DFT results

AlSrSi [P6̄m2] by r²SCAN -> elastic shear modulus 43 GPa, modulus of elasticity in tension 102 GPa
NbLuN₂ [Pnma] by r²SCAN -> elastic shear modulus 147 GPa, modulus of elasticity in tension 363 GPa
α-PbO2-type GeO₂ by r²SCAN -> elastic shear modulus 148 GPa, modulus of elasticity in tension 375 GPa; vs measured: GeO2 (amorphous, glass): Young's modulus = 43.3 GPa; GeO2 (rutile structure, P42/mnm): shear modulus = 150.8 GPa (298 K, isotropic average)
AlLa₃O₆ [Cmc2₁] by r²SCAN -> elastic shear modulus 49 GPa, modulus of elasticity in tension 130 GPa
HfNa₂Si₂O₇ [P1̄] by r²SCAN -> elastic shear modulus 39 GPa, modulus of elasticity in tension 97 GPa
YMnFeO5 [Pbam] by r²SCAN+U -> elastic shear modulus 87 GPa, modulus of elasticity in tension 226 GPa
BaMg2 [P63/mmc] by r²SCAN -> elastic shear modulus 14 GPa, modulus of elasticity in tension 36 GPa
SrBiO2I [Cmcm] by r²SCAN+rVV10 -> elastic shear modulus 26 GPa, modulus of elasticity in tension 64 GPa
Mn3Fe8Si5 [Pm-3m] by r²SCAN -> elastic shear modulus 150 GPa, modulus of elasticity in tension 372 GPa
Au₃Li [Pm3̄m] by r²SCAN -> elastic shear modulus 24 GPa, modulus of elasticity in tension 66 GPa
In₅As₃S₃ [Cm] by r²SCAN -> elastic shear modulus 20 GPa, modulus of elasticity in tension 51 GPa
TaBaS₃ [P6₃/mmc] by r²SCAN -> elastic shear modulus 13 GPa, modulus of elasticity in tension 36 GPa
Sc₄GeTe₃ [C2/m] by r²SCAN -> elastic shear modulus 42 GPa, modulus of elasticity in tension 104 GPa
kesterite ZnCu₂GeS₄ by r²SCAN+rVV10 -> elastic shear modulus 37 GPa, modulus of elasticity in tension 98 GPa
CuZrMg₂ [I4/mmm] by r²SCAN -> elastic shear modulus 40 GPa, modulus of elasticity in tension 101 GPa
Ir₅Ba₂B₄ [Fmmm] by r²SCAN -> elastic shear modulus 100 GPa, modulus of elasticity in tension 252 GPa